Computed values

When a Pd_Ni center in L12 trinickel silicide (1 out of 24) is calculated with r2SCAN+rVV10, the density of states within about 0.4 eV of the Fermi level is 0.595 states/eV per atom.
When rhombohedral ordered Ta0.25Nb0.75S2 in R-3m is calculated with HSE06+D3(BJ), the density of states within about 0.4 eV of the Fermi level is 0.434 states/eV per atom.
We ran r2SCAN+rVV10 on monoclinic V2Pt3Se5Te5 in Cm and found that its density of states within about 0.4 eV of the Fermi level is 0.383 states/eV per atom, its spin polarisation near the Fermi level is 44.28 % and its largest spin moment on one atom is 1.494 μB.
We ran PBEsol on orthorhombic MnCoFe6Ni16 in Cmmm and found that its density of states within about 0.4 eV of the Fermi level is 0.989 states/eV per atom, its spin polarisation near the Fermi level is -38.05 %, its shear modulus (Hill average) is 106.2 GPa, its Young's modulus (Hill average) is 273.9 GPa, its highest zone-centre vibration of the computed cell is 321.2 cm⁻¹ and its largest spin moment on one atom is 2.800 μB.
We ran HSE06 on monoclinic Pt2Co5Al7 in P2/m and found that its density of states within about 0.4 eV of the Fermi level is 0.248 states/eV per atom, its spin polarisation near the Fermi level is 2.77 % and its largest spin moment on one atom is 1.265 μB.
We ran EV93 on MgZr3N in Pmmm and found that its density of states within about 0.4 eV of the Fermi level is 0.619 states/eV per atom.
When a neutral Ti vacancy (site 1 of 2) in Ti3Ta2NbRu6 in I4/mmm (24-atom cell) is calculated with HSE03, the density of states within about 0.4 eV of the Fermi level is 0.349 states/eV per atom.
We ran HISS on a neutral Hf vacancy (site 2 of 2) in CaHf4S8 in R-3m (26-atom cell) and found that its density of states within about 0.4 eV of the Fermi level is 0.294 states/eV per atom.